Computed values

Compound  Symmetry  Functional  Highest LO frequency of the IR-active modes [cm-1]
thortveitite (Sc2Si2O7)  -  r²SCAN  1226
CsBaPS4  Pnma  r²SCAN and r²SCAN+rVV10  585
Ti3SnO8  P2  r²SCAN  827
PbBrCl  Pnma  r²SCAN and r²SCAN+rVV10  210
CuAl3Se5  P1  r²SCAN  424
Li16Ta2ON8  R-3  r²SCAN  837
anti-PbCl2-type Cs2S  -  r²SCAN and r²SCAN+rVV10  214
K2PtC2  P-3m1  r²SCAN  558